r2SCAN meta-GGA predicts that interstitial H near the interface of SiO2 on Si(001) under 1.5% biaxial tension (depth of 0.4 Å in amorphous SiO₂ from interface 1, 1 Si neighbor(s) in charge state +1, 1 H neighbor(s) in charge state -1) (remark: one site in one model; one charge is only metastable; includes a wider rearrangement of the stack; the defect moves or rebonds away from this site; not converged with the cell's size; its depth differs with its charge; the same calculation in HSE06 missed its lab check) has a transition level above valence band of Si (+1/-1) of 0.73 eV.